GGA-PBEsol predicts that Ca₃P₂O₈ (Cmce) has an electron effective mass of 0.79 electron masses. TASK gives BeHg₃SeTe₃ (Amm2) an electron effective mass of 0.06 electron masses. mTASK predicts that Sc₂NbSbO₈ (Cmmm) has an electron effective mass of 0.92 electron masses. rVV10 predicts that C₁₈H₁₄O₂Se₂ (P-1) (biaxial ε∥ = +0.75%, (010) plane) (remark: doubtful) has an electron effective mass of 1.16 electron masses.